Calculated properties

- hexagonal RbYTe₂ in P6₃/mmc, No. 194: HSE lattice thermal conductivity along the most conductive direction at 300 K from the Boltzmann transport equation with HSE06 2.61 W/mK
- CIF3 in Cmce, (201) surface: r2SCAN+rVV10 γ_surf 0.10 J/m2
- monoclinic Cu₂GaAlSe₂S₂ in C2, No. 5: AMSET without the carriers' screening of phonons (r2SCAN's bands fitted to HSE06's, with spin-orbit coupling) μ_e (AMSET, 900 K) 90 cm² V⁻¹ s⁻¹, n-type PF_max at 900 K calculated with AMSET 7.4 μW/(cm K²), thermoelectric power from AMSET for 10¹⁹ electrons/cm³ at 900 K -239 μV K⁻¹, maximum n-type thermoelectric figure of merit at 900 K for an assumed κ_L 0.49, AMSET electron mobility along the second-best axis at 900 K 89 cm² V⁻¹ s⁻¹, inverse electron lifetime due to polar phonons in the impurity-free crystal at 900 K 77.1 per ps
- CuMg2GaSe4 in I-42m: HSEsol average volume per atom 23.6 Å3/atom
- rhombohedral Sb₃Se₂ in R-3m, No. 166: G0W0 from r2SCAN band narrowing at E_F from r2SCAN to G0W0 -1 %, G0W0 occupied bandwidth (r2SCAN starting point) 5.67 eV, quasiparticle residue Z_F at the Fermi surface in G₀W₀ starting from r2SCAN 0.728
- hexagonal YPdZn in P-62m, No. 189: r²SCAN bulk modulus B_0 96 GPa
- tetragonal Ag₂CdSiTe₄ in I-42m, No. 121: an independent-particle absorption spectrum (r2SCAN, shifted to HSE06's gap) calculated absorption onset relative to the band gap 0.09 eV, birefringence at a wavelength of 589 nm 0.087, n(589 nm) 3.46
- monoclinic Rb(O₂)₃ in C2/c, No. 15: r²SCAN calculated energy band gap 0.17 eV